Calculations on the reaction SiHCl3* → SiCl3* + H* on Si-terminated tetragonal WSi2(112) precovered with 4.8 CH3 per nm² (1.24 nm² cell) with harmonic transition-state theory on optB88-vdW//rev-vdW-DF2 (remark: the same calculation in rev-vdW-DF2 missed its lab check on clean surfaces' barriers; the layer rearranges into a higher form than its reference, and a lower one may exist; may be too fast, as any rise to the separated fragments isn't counted) yield a log10(k_f/s⁻¹) at 200 °C of -3.3, a log10(k_f/s⁻¹) at 300 °C of -0.6, a log10(k_f/s⁻¹) at 400 °C of 1.3 and a log10 of the reactive sticking probability at 300 °C, assuming no blocking by the layer of -13.6.
Calculations on the dissociation of adsorbed MoO2Br2 into adsorbed MoO2Br and Br on CO-precovered Mo(110) (10.7 CO per nm²) (1.12 nm² cell) with harmonic transition-state theory on r²SCAN+rVV10//rev-vdW-DF2 (remark: the same calculation in rev-vdW-DF2 missed its lab check on clean surfaces' barriers; it may split as it lands; the saddle has no imaginary mode on a rigid slab; may be too fast, as any rise to the separated fragments isn't counted) yield a log10(k_f/s⁻¹) at 200 °C of 3.1, a log10(k_f/s⁻¹) at 300 °C of 4.6 and a log10(k_f/s⁻¹) at 400 °C of 5.7.
With harmonic transition-state theory on optB88-vdW//rev-vdW-DF2, we obtain for the dissociation of adsorbed HCOOH into adsorbed HCOO and H on CH2CHCH2-precovered Rh(111) (3.0 CH2CHCH2 per nm²) (1.01 nm² cell) (remark: the same calculation in rev-vdW-DF2 missed its lab check on clean surfaces' barriers) a log10(k_f/s⁻¹) at 200 °C of 12.4, a log10(k_f/s⁻¹) at 300 °C of 12.5, a log10(k_f/s⁻¹) at 400 °C of 12.6 and a log10 of the reverse rate coefficient in s⁻¹ per surface site at 300 °C, for unit coverages of the reacting species of 5.8.
With harmonic transition-state theory on optB88-vdW//rev-vdW-DF2, we obtain for the reaction CHCCH* → CHCC* + H* on Al/Ru-terminated RuAl(110) (remark: the same calculation in rev-vdW-DF2 missed its lab check on barriers) a log10(k_f/s⁻¹) at 200 °C of 7.8, a log10(k_f/s⁻¹) at 300 °C of 8.8, a log10(k_f/s⁻¹) at 400 °C of 9.5 and a log10 of the reverse rate coefficient in s⁻¹ per surface site at 300 °C, for unit coverages of the reacting species of 5.6.
Calculations on the reaction Ti(N(CH3)2)2Cl* → Ti(N(CH3)2)Cl* + N(CH3)2* on N/Ti-terminated TiN(100) with harmonic transition-state theory on rev-vdW-DF2 (remark: this method missed its lab check on barriers) yield a log10(k_f/s⁻¹) at 200 °C of -3.2, a log10(k_f/s⁻¹) at 300 °C of -0.3, a log10(k_f/s⁻¹) at 400 °C of 1.7 and a log10 of the reverse rate coefficient in s⁻¹ per surface site at 300 °C, for unit coverages of the reacting species of 6.0.
With harmonic transition-state theory on r²SCAN+rVV10//rev-vdW-DF2, we obtain for the reaction AlI2* + CuI* → AlI3* + Cu* on Al/Cu-terminated θ-CuAl2(101) (remark: the same calculation in rev-vdW-DF2 missed its lab check on barriers; a lower path, on which other bonds change too, may exist; only an estimate, as no saddle converged) a log10(k_f/s⁻¹) at 200 °C, per site at unit coverages of 9.0, a log10(k_f/s⁻¹) at 300 °C, per site at unit coverages of 9.6, a log10(k_f/s⁻¹) at 400 °C, per site at unit coverages of 10.0 and a log10 of the reverse rate coefficient in s⁻¹ per surface site at 300 °C, for unit coverages of the reacting species of 10.1.
With harmonic transition-state theory on optB88-vdW//rev-vdW-DF2, we obtain for the reaction Si2H6* → SiH3SiH2* + H* on Ru/Si-terminated CsCl-type RuSi(110) precovered with 14.4 Si per nm² (0.97 nm² cell) (remark: the same calculation in rev-vdW-DF2 missed its lab check on clean surfaces' barriers) a log10(k_f/s⁻¹) at 200 °C of 4.9, a log10(k_f/s⁻¹) at 300 °C of 6.1, a log10(k_f/s⁻¹) at 400 °C of 7.0 and a log10 of the reactive sticking coefficient at 300 °C of -5.3.
With harmonic transition-state theory on rev-vdW-DF2, we obtain for the reaction Ir(cod)(Cp)* → Ir(Cp)* + cod* on Ir(111) precovered with 1.2 (Cp) per nm² (1.61 nm² cell, cod: 1,5-cyclooctadiene) (remark: this method missed its lab check on clean surfaces' barriers; a stray imaginary mode, so a lower structure may lie near; DFT didn't follow the whole path; may be too fast, as any rise to the separated fragments isn't counted) a log10(k_f/s⁻¹) at 200 °C of -7.3, a log10(k_f/s⁻¹) at 300 °C of -3.6, a log10(k_f/s⁻¹) at 400 °C of -0.9 and a log10 of the reactive sticking probability at 300 °C, assuming no blocking by the layer of -12.3.
Calculations on the conversion of adsorbed NiCl2 and adsorbed zinc into adsorbed NiCl and adsorbed ZnCl on Ni(111) with harmonic transition-state theory on r²SCAN+rVV10//rev-vdW-DF2 (remark: the same calculation in rev-vdW-DF2 missed its lab check on barriers; close to its periodic image, so may depend on the cell's size) yield a log10(k_f/s⁻¹) at 200 °C, per site at unit coverages of 8.1, a log10(k_f/s⁻¹) at 300 °C, per site at unit coverages of 8.9, a log10(k_f/s⁻¹) at 400 °C, per site at unit coverages of 9.5 and a log10 of the reverse rate coefficient in s⁻¹ per surface site at 300 °C, for unit coverages of the reacting species of 11.2.
With harmonic transition-state theory on RPBE//rev-vdW-DF2, we obtain for the reaction AlH3(N(CH3)3)* → AlH2(N(CH3)3)* + H* on Al-terminated Al3Ta(110) precovered with 17.2 Al per nm² (1.4 nm² cell) (remark: may be too fast, as any rise to the separated fragments isn't counted) a log10(k_f/s⁻¹) at 200 °C of 9.5, a log10(k_f/s⁻¹) at 300 °C of 10.2, a log10(k_f/s⁻¹) at 400 °C of 10.7 and a log10 of the reactive sticking coefficient at 300 °C of -7.8.
With harmonic transition-state theory on r²SCAN+rVV10//rev-vdW-DF2, we obtain for the reaction H2O* → OH* + H* on Si-terminated IrSi(011) (axes b < a < c) precovered with 5.1 OH per nm² (1.57 nm² cell) (remark: the same calculation in rev-vdW-DF2 missed its lab check on clean surfaces' barriers) a log10(k_f/s⁻¹) at 200 °C of 3.3, a log10(k_f/s⁻¹) at 300 °C of 5.0, a log10(k_f/s⁻¹) at 400 °C of 6.2 and a log10 of the reactive sticking probability at 300 °C, assuming no blocking by the layer of -4.8.
With harmonic transition-state theory on r²SCAN+rVV10//rev-vdW-DF2, we obtain for the reaction SiH* → H* + Si* on Si-terminated Mo3Si(110) precovered with 5.9 O per nm² (1.35 nm² cell) (remark: the same calculation in rev-vdW-DF2 missed its lab check on clean surfaces' barriers; the layer rearranges into a higher form than its reference, and a lower one may exist) a log10(k_f/s⁻¹) at 200 °C of 5.3, a log10(k_f/s⁻¹) at 300 °C of 6.6, a log10(k_f/s⁻¹) at 400 °C of 7.5 and a log10 of the reverse rate coefficient in s⁻¹ per surface site at 300 °C, for unit coverages of the reacting species of 7.8.
With harmonic transition-state theory on RPBE//rev-vdW-DF2, we obtain for the reaction Ti(C6H6)2* → Ti(cyclo[CCHCHCHCHCH])(C6H6)* + H* on Si-terminated C54-TiSi2(111) precovered with 3.9 N(CH3)2 per nm² (1.82 nm² cell) (remark: the surface itself rearranges; the layer rearranges into a higher form than its reference, and a lower one may exist; the search may have missed a lower arrangement of the layer; may be too fast, as any rise to the separated fragments isn't counted; the reactant is unbound in this method, so this means little) a log10(k_f/s⁻¹) at 200 °C of -26.0, a log10(k_f/s⁻¹) at 300 °C of -19.6 and a log10(k_f/s⁻¹) at 400 °C of -15.1.
Calculations on the reaction NbCl5* → NbCl4* + Cl* on Si-terminated NbSi2(10-12) precovered with 6.5 CH3 per nm² (1.53 nm² cell) with harmonic transition-state theory on RPBE//rev-vdW-DF2 (remark: the surface itself rearranges; includes a transfer of charge that depends on the cell, and is probably overstated; the layer rearranges into a higher form than its reference, and a lower one may exist; may include a further rebuilding of the surface; getting through the layer probably has a higher barrier; may be too fast, as any rise to the separated fragments isn't counted) yield a log10(k_f/s⁻¹) at 200 °C of -23.8, a log10(k_f/s⁻¹) at 300 °C of -17.9 and a log10(k_f/s⁻¹) at 400 °C of -13.8.
Calculations on the formation of Mo(NH)(PF3)3* and PF3* from Mo(NH)(PF3)4* on the Mo/N-terminated (001) facet of β-phase Mo2N with harmonic transition-state theory on rev-vdW-DF2 (remark: this method missed its lab check on barriers; a bond is so stretched that an adsorbate may be little more than its pieces; further bonds break past the saddle) yield a log10(k_f/s⁻¹) at 200 °C of 12.9, a log10(k_f/s⁻¹) at 300 °C of 12.8 and a log10(k_f/s⁻¹) at 400 °C of 12.8.
With harmonic transition-state theory on r²SCAN+rVV10//rev-vdW-DF2, we obtain for the reaction Hf(N(CH3)2)4* → Hf(N(CH3)2)3* + N(CH3)2* on Si-terminated HfSi(210) (axes b < c < a) (remark: the same calculation in rev-vdW-DF2 missed its lab check on barriers) a log10(k_f/s⁻¹) at 200 °C of 8.0, a log10(k_f/s⁻¹) at 300 °C of 8.9, a log10(k_f/s⁻¹) at 400 °C of 9.5, a log10 of the reverse rate coefficient in s⁻¹ per surface site at 300 °C, for unit coverages of the reacting species of 2.5 and a log10 of the reactive sticking coefficient at 300 °C of 0.0.
Calculations on TiCl4* → TiCl3* + Cl* over Al-terminated Al3Ti(110) in the presence of 3.6 CH3CH(CH2)CH3 per nm² (1.4 nm² cell) with harmonic transition-state theory on r²SCAN+rVV10//rev-vdW-DF2 (remark: the same calculation in rev-vdW-DF2 missed its lab check on clean surfaces' barriers; the layer rearranges into a higher form than its reference, and a lower one may exist; getting through the layer probably has a higher barrier; may be too fast, as any rise to the separated fragments isn't counted) yield a log10(k_f/s⁻¹) at 200 °C of 2.8, a log10(k_f/s⁻¹) at 300 °C of 4.0, a log10(k_f/s⁻¹) at 400 °C of 5.0 and a log10 of the reactive sticking probability at 300 °C, assuming no blocking by the layer of -6.8.
Calculations on the reaction CH3C(CH2)(CH3)NH2* → CH3C(CH2)2NH2* + H* on Pt(111) with harmonic transition-state theory on rev-vdW-DF2 (remark: this method missed its lab check on barriers) yield a log10(k_f/s⁻¹) at 200 °C of 6.4, a log10(k_f/s⁻¹) at 300 °C of 7.4, a log10(k_f/s⁻¹) at 400 °C of 8.2 and a log10 of the reverse rate coefficient in s⁻¹ per surface site at 300 °C, for unit coverages of the reacting species of 4.3.
Calculations on the dissociation of adsorbed N2O into adsorbed NO and N on CH3-precovered Ru(0001) (5.9 CH3 per nm²) (1.02 nm² cell) with harmonic transition-state theory on r²SCAN+rVV10//rev-vdW-DF2 (remark: the same calculation in rev-vdW-DF2 missed its lab check on clean surfaces' barriers) yield a log10(k_f/s⁻¹) at 200 °C of 10.3, a log10(k_f/s⁻¹) at 300 °C of 10.6, a log10(k_f/s⁻¹) at 400 °C of 10.9, a log10 of the reverse rate coefficient in s⁻¹ per surface site at 300 °C, for unit coverages of the reacting species of -7.8 and a log10 of the reactive sticking probability at 300 °C, assuming no blocking by the layer of 0.0.
Calculations on CH3O* → CH3* + O* on the Mo/Si-terminated (110) surface of tetragonal MoSi2 with harmonic transition-state theory on optB88-vdW//rev-vdW-DF2 (remark: the same calculation in rev-vdW-DF2 missed its lab check on barriers) yield a log10(k_f/s⁻¹) at 200 °C of 0.0, a log10(k_f/s⁻¹) at 300 °C of 2.2, a log10(k_f/s⁻¹) at 400 °C of 3.8 and a log10 of the reverse rate coefficient in s⁻¹ per surface site at 300 °C, for unit coverages of the reacting species of -4.1.
With harmonic transition-state theory on optB88-vdW//rev-vdW-DF2, we obtain for the reaction Ni(CH2CHCH2)2* → Ni(CH2CHCH2)(CH2CHCH)* + H* on Si-terminated NiSi2(111) precovered with 5.2 CH2CHCH2 per nm² (1.15 nm² cell) (remark: the same calculation in rev-vdW-DF2 missed its lab check on clean surfaces' barriers; the surface itself rearranges; it may split as it lands; the layer has a lower arrangement that the search missed; the layer rearranges into a higher form than its reference, and a lower one may exist; the search may have missed a lower arrangement of the layer; may be too fast, as any rise to the separated fragments isn't counted) a log10(k_f/s⁻¹) at 200 °C of -8.7, a log10(k_f/s⁻¹) at 300 °C of -5.4 and a log10(k_f/s⁻¹) at 400 °C of -3.1.
With harmonic transition-state theory on optB88-vdW//rev-vdW-DF2, we obtain for the reaction Zr(CH3)2Cp2* → Zr(CH3)2(Cp)* + (Cp)* on Si-terminated ZrSi2(021) (axes c < a < b) (remark: the same calculation in rev-vdW-DF2 missed its lab check on barriers; the path may rise further; only an estimate, as no saddle converged) a log10(k_f/s⁻¹) at 200 °C of -10.1, a log10(k_f/s⁻¹) at 300 °C of -6.1, a log10(k_f/s⁻¹) at 400 °C of -3.4, a log10 of the reverse rate coefficient in s⁻¹ per surface site at 300 °C, for unit coverages of the reacting species of -9.2 and a log10 of the reactive sticking coefficient at 300 °C of -14.1.
Calculations on AlCl3* → AlCl2* + Cl* on Al/Sc-terminated Al3Sc(111) with 3.0 Cp/nm² preadsorbed (2.03 nm² cell) with harmonic transition-state theory on RPBE//rev-vdW-DF2 (remark: the surface itself rearranges; the saddle has no imaginary mode on a rigid slab; may include a further rebuilding of the surface; may be too fast, as any rise to the separated fragments isn't counted) yield a log10(k_f/s⁻¹) at 200 °C of 6.3, a log10(k_f/s⁻¹) at 300 °C of 7.4 and a log10(k_f/s⁻¹) at 400 °C of 8.1.
With harmonic transition-state theory on rev-vdW-DF2, we obtain for the reaction SiH2I2* → SiH2I* + I* on Si-terminated PtSi(011) (axes b < a < c) precovered with 6.3 I per nm² (1.58 nm² cell) (remark: this method missed its lab check on clean surfaces' barriers; the surface itself rearranges; the barrier may be too high, as the path starts above the reactants' lowest state; the layer rearranges into a higher form than its reference, and a lower one may exist) a log10(k_f/s⁻¹) at 200 °C of -4.7, a log10(k_f/s⁻¹) at 300 °C of -1.8, a log10(k_f/s⁻¹) at 400 °C of 0.3 and a log10 of the reverse rate coefficient in s⁻¹ per surface site at 300 °C, for unit coverages of the reacting species of 6.9.
Calculations on the O2(a) → 2 O(a) step on a NiAl(100) slab with Al termination with harmonic transition-state theory on r²SCAN+rVV10//rev-vdW-DF2 (remark: the same calculation in rev-vdW-DF2 missed its lab check on barriers; the path may rise further; it probably has a faster way to split; only an estimate, as no saddle converged) yield a log10(k_f/s⁻¹) at 200 °C of 12.2, a log10(k_f/s⁻¹) at 300 °C of 12.2, a log10(k_f/s⁻¹) at 400 °C of 12.2, a log10 of the reverse rate coefficient in s⁻¹ per surface site at 300 °C, for unit coverages of the reacting species of -28.4 and a log10 of the reactive sticking coefficient at 300 °C of 0.0.
Calculations on *Ti(CH3)2 → *Ti(CH2)(CH3) + *H on the Si/Ti-terminated Ti5Si3(0001) facet with harmonic transition-state theory on r²SCAN+rVV10//rev-vdW-DF2 (remark: the same calculation in rev-vdW-DF2 missed its lab check on barriers; run without spin, with rev-vdW-DF2's change with spin added; the program warned about an electronic state) yield a log10(k_f/s⁻¹) at 200 °C of 6.6, a log10(k_f/s⁻¹) at 300 °C of 7.7, a log10(k_f/s⁻¹) at 400 °C of 8.5 and a log10 of the reverse rate coefficient in s⁻¹ per surface site at 300 °C, for unit coverages of the reacting species of -0.9.
With harmonic transition-state theory on RPBE//rev-vdW-DF2, we obtain for the reaction ZrCpCl3* → ZrCpCl2* + Cl* on Al-terminated D023-ZrAl3(110) a log10(k_f/s⁻¹) at 200 °C of 11.9, a log10(k_f/s⁻¹) at 300 °C of 12.1, a log10(k_f/s⁻¹) at 400 °C of 12.2, a log10 of the reverse rate coefficient in s⁻¹ per surface site at 300 °C, for unit coverages of the reacting species of 6.1 and a log10 of the reactive sticking coefficient at 300 °C of -5.6.
With harmonic transition-state theory on RPBE//rev-vdW-DF2, we obtain for SiHCl3* → SiCl3* + H* over Si-terminated TaSi2(10-12) in the presence of 7.9 CH3 per nm² (1.53 nm² cell) (remark: the surface itself rearranges; the layer has a lower arrangement that the search missed; the barrier may be too low, as DFT didn't follow the whole path; may be too fast, as any rise to the separated fragments isn't counted; the reactant is unbound in this method, so this means little) a log10(k_f/s⁻¹) at 200 °C of -3.7, a log10(k_f/s⁻¹) at 300 °C of -0.8 and a log10(k_f/s⁻¹) at 400 °C of 1.3.
Calculations on the surface reaction SiH2I2_ad → SiH2I_ad + I_ad on Si-terminated CoSi2(111) in the presence of 9.0 coadsorbed Cl per nm² (1.12 nm² cell) with harmonic transition-state theory on RPBE//rev-vdW-DF2 (remark: the surface itself rearranges; may include a further rebuilding of the surface; only an estimate, as no saddle converged; the reactant is unbound in this method, so this means little) yield a log10(k_f/s⁻¹) at 200 °C of -24.2, a log10(k_f/s⁻¹) at 300 °C of -17.8 and a log10(k_f/s⁻¹) at 400 °C of -13.4.
With harmonic transition-state theory on RPBE//rev-vdW-DF2, we obtain for the reaction CH3CHCH* → CH3CCH* + H* on Al/Cu-terminated η2-CuAl(001) (axes b < c < a) a log10(k_f/s⁻¹) at 200 °C of 1.8, a log10(k_f/s⁻¹) at 300 °C of 3.6, a log10(k_f/s⁻¹) at 400 °C of 4.9 and a log10 of the reverse rate coefficient in s⁻¹ per surface site at 300 °C, for unit coverages of the reacting species of 4.4.
Calculations on the reaction Ni(PF3)4* → Ni(PF3)3* + PF3* on Al-terminated Ni2Al3(10-11) with harmonic transition-state theory on rev-vdW-DF2 (remark: this method missed its lab check on barriers; only an estimate, as no saddle converged) yield a log10(k_f/s⁻¹) at 200 °C of 5.4, a log10(k_f/s⁻¹) at 300 °C of 6.7, a log10(k_f/s⁻¹) at 400 °C of 7.6 and a log10 of the reactive sticking coefficient at 300 °C of -6.2.
With harmonic transition-state theory on r²SCAN+rVV10//rev-vdW-DF2, we obtain for the reaction Ni(Me-amd)2* → Ni(CH3NC(CH3)NCH2)(Me-amd)* + H* on Ni/Si-terminated NiSi(111) precovered with 3.9 CH3 per nm² (1.54 nm² cell, Me-amd: N,N'-dimethylacetamidinate) (remark: the same calculation in rev-vdW-DF2 missed its lab check on clean surfaces' barriers; the layer rearranges into a higher form than its reference, and a lower one may exist; may be too fast, as any rise to the separated fragments isn't counted) a log10(k_f/s⁻¹) at 200 °C of 4.7, a log10(k_f/s⁻¹) at 300 °C of 6.0, a log10(k_f/s⁻¹) at 400 °C of 7.0 and a log10 of the reactive sticking probability at 300 °C, assuming no blocking by the layer of 0.0.